Calculated properties

1. ZrHBr3* + H* → ZrBr3* + H2* on Al-terminated D0₂₃-ZrAl3(110): rev-vdW-DF2 (remark: this method missed its lab check; only an estimate, as no saddle converged) activation energy relative to the separately adsorbed reactants 1.44 eV
2. substitutional Cl on the O site in amorphous In-Zn-O (In:Zn = 5:1), site average: HSE06 (relaxed in HSE06) + transition-state theory with r2SCAN prefactors (remark: a learned potential made the glass; not checked against measurements; a lower hop is often missed; one hop doesn't show how mobile it is) log10 Γ for the lowest-barrier hop of Cl to another site, Γ in s⁻¹, q = +1, 100 °C -13.9, log10 Γ for the lowest-barrier hop of Cl to another site, Γ in s⁻¹, q = +1, 250 °C -6.1, log10 Γ for the lowest-barrier hop of Cl to another site, Γ in s⁻¹, q = +1, 400 °C -1.9
3. C_2O≡Si• near the interface of SiO2 on 3C-SiC(001), 0.8 Å into the 3C-SiC from interface 1, total charge 0, reaction: Si• + H2 → Si-H + H: r2SCAN (remark: one path at one site in one model; the reactants have a lower arrangement; the same calculation in HSE06 missed its lab check) IS energy referenced to the separated reactants, neutral dangling bond and gas-phase H2 0.79 eV
4. amorphous HfO2 on an amorphous SiO2 substrate, Hf atom (bonded to 5 O at 1.99 to 2.15 Å; 4.9 Å from the defect's centre; 0.8 Å into the amorphous HfO2 from the interface) at interstitial O (charge 0; 0.3 Å into the amorphous HfO2 from the interface) in a stack: HSE06 (remark: one small model of the interface; a lower structure may be missing) ground-state IAO charge of Hf 1.62 e
5. monoclinic HfO2 [P21/c], N on O's site next to Ta on Hf's site, on the O site with 3 Hf neighbours at a mean 2.08 Å, net spin 0 μB at charge +2 and 1 μB at charge +1: r2SCAN (remark: one charge is never the lowest (negative U); the host also self-traps holes; such energies were too low in their lab check) vertical optical transition energy for hole ionization at q = +2 4.23 eV
6. Cp(ads) + O(ads) → cyclo[CCHCHCHCH](ads) + OH(ads) on the Rh(100) surface: harmonic transition-state theory on optB88-vdW//rev-vdW-DF2 (remark: the same calculation in rev-vdW-DF2 missed its lab check on barriers) log10 of the forward reaction rate per site in s⁻¹ at unit coverages and 200 °C -0.7, log10 of the forward reaction rate per site in s⁻¹ at unit coverages and 300 °C 1.5, log10 of the forward reaction rate per site in s⁻¹ at unit coverages and 400 °C 3.1, log10 of the reverse reaction rate per site in s⁻¹ at unit coverages and 300 °C 8.6
7. amorphous InGaZnO_x (In/Ga/Zn molar ratio 3/2/1), metal with a share of the trapped electrons at interstitial H (charge -1; with two electrons trapped on metals): r2SCAN ΔSCF (remark: not checked against measurements; a learned potential made the glass; without the cell's charged background, about 0.2 eV higher per unit of positive charge; most sites may ionize in a larger cell; some sites include a lasting rearrangement of the glass; most sites are probably less stable than at charge +1) In 3d core-level shift (CLS) averaged over 45 In sites and referenced to the mean In binding energy in the defect-free film -0.36 eV, minimum In 3d core-level binding-energy shift over 45 In sites (relative to the In mean in the defect-free film) -0.87 eV, Eb(In 3d, highest of 45 In sites) − Eb(In 3d, defect-free film mean) 0.09 eV, mean In 3d core-level binding-energy shift over the 10 sites bonded to 3 O (relative to the In mean in the defect-free film) -0.41 eV, mean In 3d core-level binding-energy shift over the 22 sites bonded to 4 O (relative to the In mean in the defect-free film) -0.33 eV, mean In 3d core-level binding-energy shift over the 11 sites bonded to 5 O (relative to the In mean in the defect-free film) -0.37 eV
8. gallium nitride, mercury atom occupying a gallium lattice site (Hg_Ga), charge 0, spin 1/2, about Cs symmetry, nucleus: Ga with 4 N at 1.92 to 1.96 Å, 5.18 Å from the atom with the most spin, mean of 2 alike: DD-PBE0 on HSE06 geometries (remark: the isotropic part lacks core polarization) gallium-69 contact hyperfine constant -10.6 MHz, Ga-69 dipolar hyperfine constant A_dip (A∥ = A_iso + 2A_dip) 2.07 MHz
9. amorphous TiSi2O6 network, one Kr atom, at one cell's bottleneck, in a ring of 3 Ti, 4 Si and 7 O atoms, centred 2.19 Å from the nearest atom of the undisturbed glass, closest contact Kr to O 2.66 Å: r2SCAN+rVV10 (remark: not checked against measurements; a learned potential made the glass) overall permeation barrier along the optimal minimum-energy path (MEP) through the glass, referenced to the isolated gas species 2.04 eV, ΔZPE (permeation barrier) 0.02 eV
10. a-InZnO (In:Zn = 1:5), Zn atom (bonded to 4 O; 2.18 Å from the defect) at an O vacancy (charge 0; the missing O was bonded to 4 Zn; nearest metals Zn at 1.6 Å, Zn at 1.8 Å, Zn at 1.8 Å, Zn at 2.2 Å and Zn at 2.7 Å): r2SCAN (remark: such values missed their lab check; a learned potential made the glass; it may ionize in a larger cell) QCC C_Q for Zn-67 18.2 MHz, electric field gradient asymmetry parameter 0.47
11. amorphous InGaZnO4 with an amorphous SiO2 overlayer (model #2), O atom (bonded to 2 Si at 1.61 to 1.62 Å with an angle of 138°; 3.1 Å from the defect's centre; 2.3 Å into the amorphous SiO2 from the interface) at an O vacancy with added F (charge +1; 0.5 Å into the amorphous SiO2 from the interface) in a stack: PBEsol ΔSCF on HSE06 geometries (remark: atoms' shifts narrowly missed their lab check; one small model of the interface; includes a wider rearrangement of the stack) O 1s core-level shift relative to the same atom in the defect-free structure -0.42 eV, initial-state term of ΔEB(O 1s) relative to the same atom in the defect-free model -0.93 eV, final-state contribution to the O 1s core-level shift relative to the same atom without the defect 0.51 eV
12. single Pt adatom on the Ag(100) surface: transition-state theory on PBEsol with r2SCAN+rVV10's prefactor (remark: the same calculation in r2SCAN+rVV10 missed its lab check on barriers) adatom hop rate per path along the easy diffusion direction at 25 °C 1.1e-07 s⁻¹, adatom hop rate per path along the easy diffusion direction at 100 °C 0.00084 s⁻¹, adatom hop rate per path along the easy diffusion direction at 250 °C 23 s⁻¹, adatom hop rate per path along the easy diffusion direction at 400 °C 6600 s⁻¹
13. amorphous In-Ga-Zn oxide (In:Ga:Zn = 2:3:1), O atom (bonded to 2 In, 1 Ga and 1 Zn; 3.00 Å from the defect) at interstitial H (charge -1; as H on metal; nearest metals Ga at 1.9 Å, In at 1.9 Å, Ga at 3.0 Å, Ga at 3.2 Å and Ga at 3.3 Å): LAK on r2SCAN geometries (remark: such values missed their lab check; a learned potential made the glass; usually not the lowest form at this charge) C_Q (e²qQ/h) of ¹⁷O -4.72 MHz
14. Ni2Si [Pnma], Ar trapped at a vacancy of Ni, the lowest of the inequivalent Ni sites, Ar next to 10 Ni and 6 Si, including the vacancy's formation, Ar taken from Ar gas, removed Ni referred to the pure element: PBEsol on rescaled r2SCAN geometries (remark: not checked against measurements) E_sol (no ZPE) 8.74 eV, E_sol incl. r2SCAN ZPE 8.78 eV
15. pristine (10-10)-oriented slab of wurtzite-phase ZnO, C atom (in C2H3O2; bonded to 2 O and C) of reacted acetic acid (split into C2H3O2 (on Zn) and H (on O)), adsorbate coverage of 0.75 per nm²: r2SCAN on r2SCAN+rVV10 geometries (remark: other products may be lower; less sure, as electrons probably drifted into a level that the hole pulls down) Bader atomic charge q(C) in the core-hole final state, hole charge counted 0.47 e, gain in QTAIM electron population of the adsorbate due to the core hole (exaggerates the charge transfer) 0.33
16. carbon [Fd-3m], interstitial hydrogen paired with a substitutional beryllium atom (H_i–Be_C), charge 0, spin 1/2, about Cs symmetry, nucleus: C with 4 C at 1.50 to 1.56 Å, 1.5 Å from the atom with the most spin: r2SCAN on HSE06 geometries (remark: probably depends on the cell's size; in a test radical the isotropic part was over 25% off the all-electron value) ¹³C Fermi contact term a -6.00 MHz, b(¹³C) (where A∥ = a + 2b) 2.32 MHz